Simulation summary

Task: estimate the RPBE//rev-vdW-DF2 result for H transfer to the surface (SiH3CH3* → SiH2CH3* + H*) on the Si-terminated CoSi2(111) slab with a preadsorbed Cl layer of 9.9 atoms nm⁻² (supercell area of 1.12 nm²) (remark: the layer has a lower arrangement that the search missed; the surface itself rearranges; the layer rearranges into a higher form than its reference, and a lower one may exist; may include a further rebuilding of the surface).
Answer: energy of the transition state relative to the gas-phase reactant 3.47 eV

Q: What does r2SCAN+rVV10 give for the band of the O-H stretch of hydrogen-bonded OH bonded to two Hf (the lower in wavenumber of 2 such; one mode per cell) at the reacting site after the step O-HfCl3* + H2O → O-HfCl2(OH)* + HCl (earlier: HfCl4 binds at O-H and loses Cl as HCl) on amorphous HfO2 with 6.7 OH per nm² (1.2 nm² cell) (remark: not checked against measurements; one small patch, and a learned potential made the glass; the product may have lower forms)?
A: The infrared intensity (per cell, field normal to the surface) is 290 km/mol.

Task: estimate the LC-ωPBE-D3(BJ)/SMD//B3LYP-D4 result for the aqueous cleavage of the Si-O bond of SiF-O at a corner of the prism Si6O9, on the edge between its two triangles, whose other corners bear H (a cluster model of SiO2) by OH⁻ (associative attack at 1 molar etchant, with 3 more water molecules included explicitly) (remark: this method missed its lab check).
Answer: Gibbs energy barrier at 25 °C (largest rise from the reactants or any minimum reached first) 52.6 kJ/mol and log10 of the Eyring rate per bond in s⁻¹ (25 °C, 1 mol/L of etchant) 3.6

Task: estimate the PBEsol on HSE06 geometries result for As on O's site in bixbyite In2O3 (Ia-3) (charge +2, spin 1/2, about C1 symmetry, nucleus: In with 5 O at 2.09 to 2.24 Å and 1 As at 2.76 Å, 2.76 Å from the atom with the most spin) (remark: this charge is never the stable one).
Answer: quadrupole coupling eQVzz/h of ¹¹⁵In 213 MHz and net spin on the atom (in its Voronoi cell) 0.042 electrons

Task: estimate the r2SCAN ΔSCF result for the O atom (of those within 4 Å) whose 1s level changes most at an O vacancy (charge 0) in low-density a-InGaZnO4 model with ρ = 5.24 g·cm⁻³ (remark: not checked against measurements; a learned potential made the glass; some sites aren't minima in HSE06; some sites include a lasting rearrangement of the glass).
Answer: core-level O 1s binding-energy shift (relative to its element's mean in the defect-free film, mean over the 8 sites where it's bonded to 1 In, 1 Ga and 1 Zn) -0.35 eV

Q: What does r2SCAN on HSE06 geometries give for a Be-for-Si substitution next to a N-for-C substitution (Be_Si–N_C) in 4H-SiC (4H polytype, charge 0, spin 1/2, on the hexagonal site of C and the hexagonal site of Si, about Cs symmetry, nucleus: Si with 4 C at 1.86 to 1.89 Å, 1.86 Å from the atom with the most spin) (remark: the isotropic part lacks core polarization)?
A: The isotropic ²⁹Si hyperfine coupling a is 22.6 MHz and the axial ²⁹Si hyperfine coupling b (A∥ = a + 2b) is 0.40 MHz.

Task: estimate the PBE0-D3(BJ)//ωB97X-D3(BJ) result for the reactant adduct of the vapor-phase abstraction step Al(C2H5)3 + Br → Al(CH3CH)(C2H5)2 + HBr (spin doublet) (remark: not checked against measurements).
Answer: enthalpy at 298 K relative to the separated reactants -185.3 kJ/mol

Q: What does r²SCAN give for the recoil ejection of O from the surface of β-phase Ga2O3(010), clean and reconstructed (kick 25° from the outward normal at a random open azimuth to the outermost O, which has 2 O-Ga bonds to the surface, 1.37 nm² cell at 0 K)?
A: The mean length of its O-Ga bonds to the surface (before the kick) is 1.83 Å, the Bader charge of the kicked O (before the kick) is -1.18 e and the mean Bader charge of the Ga bonded to it (before the kick) is 1.87 e.

Task: estimate the rev-vdW-DF2//r2SCAN+rVV10 result for the reaction O(surface) + F2(g) → 2 F(surface) + 1/2 O2(g) on reconstructed fluorinated wurtzite ZnO(10-10) surface bearing F, after replacement of 2.2 O atoms per nm² with 2 F each (1.34 nm² supercell) (remark: not checked against measurements; a rebuilt layer, which a real surface needn't reach).
Answer: mean reaction energy (from zero up to this coverage) -3.70 eV

Task: estimate the ωB97M-V//r2SCAN+rVV10 result for the reaction PH3(g) → PH2* + H* (dissociative adsorption; PH2 goes to the Ga atom and H to the Sb atom) at two bonded surface atoms (bare Ga and bare Sb) on clean GaAs(110) (1.35 nm² cell) (remark: not checked against measurements).
Answer: adsorption energy before reaction (negative if bound) -0.77 eV and reaction energy (from the separated reactants to the product) 0.12 eV

Q: What does HSE give for Ga on Zr's site next to Ti on Zr's site in monoclinic ZrO2 (P21/c) (charge 0, spin 1/2, about C1 symmetry, nucleus: O with 1 Ga at 1.99 Å and 3 Zr at 2.22 to 2.40 Å, 2.59 Å from the atom with the most spin) (remark: a lower, rearranged state exists)?
A: The principal ¹⁷O hyperfine value (smallest in size) is -0.54 MHz, the principal ¹⁷O hyperfine value (middle in size) is -0.68 MHz, the principal ¹⁷O hyperfine value (largest in size) is -27.9 MHz and the core-polarization part of the isotropic ¹⁷O hyperfine coupling is 7.52 MHz.

Q: What does RPBE on r2SCAN geometries give for Ga substituting for W in amorphous WSi2 (averaged over sites) (remark: not checked against measurements; a learned potential made the glass; sites were chosen for an easy hop of the host's atom)?
A: The barrier to hop into a neighbouring W vacancy is 0.58 eV.

Task: estimate the r2SCAN on r2SCAN+rVV10 geometries result for a surface Co atom (bonded to 9 Co, and to Cl of the adsorbate; level with the adsorbate-free surface's top heavy atom; one of 8 alike) beside reacted InCl3 (split into In (on Co) and 3 × Cl (on Co)) on clean Co(0001) (surface coverage 1.19 nm⁻²) (remark: other products may be lower).
Answer: Bader charge of Co (ground state) 0.15 e, Bader charge of Co (with the core hole, counting its charge) 0.02 e, local spin moment of Co (ground state) 1.87 μB and local spin moment of Co (with the core hole) 0.53 μB

Task: estimate the ωB97M-V//r2SCAN+rVV10 result for the etch step *Al + *OH + HF(g) → *Al-F + H2O(g) (HF turning OH into H2O) on amorphous Al2O3 with an OH coverage of 7.2 nm⁻² (1.11 nm² supercell) (remark: not checked against measurements; one patch of a glass that a learned potential made; other bonds change too; the surface is metastable, as it has a lower form).
Answer: adsorption energy before reaction (negative if bound) -0.90 eV, reaction energy (from the separated reactants to the separated products) 0.04 eV and reaction energy (from the separated reactants to the adsorbed products, before desorption) -0.74 eV

Q: What does r2SCAN-D4//ωB97X-D3(BJ) give for the gas-phase ligand exchange Ni(CH2CHCH2)Cp + Ga(CH3)3 → Ni(CH3)Cp + Ga(CH2CHCH2)(CH3)2 (remark: not checked against measurements)?
A: The reaction enthalpy at 298 K is 146.6 kJ/mol.

Task: estimate the rev-vdW-DF2 result for the reaction SiI2CH3* → SiICH3* + I* on Si-terminated C49-TiSi2(021) (axes a < c < b) (remark: not checked against measurements).
Answer: reaction energy (each species adsorbed separately) -0.78 eV